When an orthorhombic NiGe(010) slab (slab thickness = 6.9 Å) is calculated with r2SCAN+rVV10 (remark: doubtful: it includes the strain energy of another functional's geometry), the surface energy γ is 1.86 J/m².

When a Ni₂RhSc₃(110) slab in #123 (slab thickness = 6.6 Å) is calculated with r2SCAN+rVV10, the surface energy γ is 1.78 J/m².

We ran BEEF-vdW on the (100) surface of TaB in Cmcm (4.9 Å film) (remark: doubtful: it includes the strain energy of another functional's geometry) and found that its surface energy γ is 4.26 J/m².

When a BiPd₂(101̄0) slab in #189 (slab thickness = 13.3 Å) is calculated with PET-MAD-S 1.6 (machine-learned potential), the surface energy γ is 0.89 J/m².